Simulation summary

1. SrPbTi2O6 in P4/mmm, -3% uniaxial strain along [001], other dimensions held: r2SCAN meta-GGA theoretical smallest direct gap 2.400 eV
2. orthorhombic ditantalum pentoxide in Pmm2, no. 25, -2% biaxial strain parallel to (001): r2SCAN meta-GGA hole mass (harmonic mean over directions) 1.884 m_e, energy relative to the unstrained cell 12.72 meV/atom, mean in-plane stress, positive in tension -7.932 GPa
3. cubic perovskite caesium lead fluoride, -1.5% biaxial strain parallel to (001): HSE06@PBE theoretical smallest direct gap 3.772 eV
4. trigonal ZrHf$_2$S$_6$ in P-3m1, no. 164: HSE06@PBE theoretical band gap 1.9 eV